DFT results

With harmonic transition-state theory on rev-vdW-DF2, we obtain for CH₂CO* → CHCO* + H* on Ni(111) (remark: this method missed its lab check on barriers) a log10 of the forward rate constant in s⁻¹ at 200 °C of 10.0, a log10 of the forward rate constant in s⁻¹ at 300 °C of 10.6, a log10 of the forward rate constant in s⁻¹ at 400 °C of 11.0, a base-10 logarithm of the per-site reverse rate constant in s⁻¹ at 300 °C and unit coverages of 6.0 and a common logarithm of the reaction probability per molecule striking the surface from the gas at 300 °C of 0.0.

With harmonic transition-state theory on r²SCAN+rVV10//rev-vdW-DF2, we obtain for the reaction SiH4* + F* → SiH3* + HF* on Mo/Si-terminated tetragonal MoSi2(110) (remark: the same calculation in rev-vdW-DF2 missed its lab check on barriers) a log10 of the site-normalized forward rate constant in s⁻¹ at unit coverages, 200 °C of 0.5, a log10 of the site-normalized forward rate constant in s⁻¹ at unit coverages, 300 °C of 2.6, a log10 of the site-normalized forward rate constant in s⁻¹ at unit coverages, 400 °C of 4.1 and a base-10 logarithm of the per-site reverse rate constant in s⁻¹ at 300 °C and unit coverages of 11.6.

With harmonic transition-state theory on rev-vdW-DF2, we obtain for the reaction CH3C(O)CC(CH3)O* + O* → CH3C(O)CC(CH2)O* + OH* on Mo(110) (remark: this method missed its lab check on barriers) a log10 of the site-normalized forward rate constant in s⁻¹ at unit coverages, 200 °C of -1.7, a log10 of the site-normalized forward rate constant in s⁻¹ at unit coverages, 300 °C of 0.6, a log10 of the site-normalized forward rate constant in s⁻¹ at unit coverages, 400 °C of 2.3 and a base-10 logarithm of the per-site reverse rate constant in s⁻¹ at 300 °C and unit coverages of 9.1.

Calculations on the conversion of adsorbed RuCl₄ and adsorbed boron into adsorbed RuCl₃ and adsorbed BCl on Ru(0001) with harmonic transition-state theory on r²SCAN+rVV10//rev-vdW-DF2 (remark: the same calculation in rev-vdW-DF2 missed its lab check on barriers; the saddle is only one stage's, and another may be higher; DFT didn't follow the whole path) yield a log10 of the site-normalized forward rate constant in s⁻¹ at unit coverages, 200 °C of 5.3, a log10 of the site-normalized forward rate constant in s⁻¹ at unit coverages, 300 °C of 6.6, a log10 of the site-normalized forward rate constant in s⁻¹ at unit coverages, 400 °C of 7.5 and a base-10 logarithm of the per-site reverse rate constant in s⁻¹ at 300 °C and unit coverages of 9.6.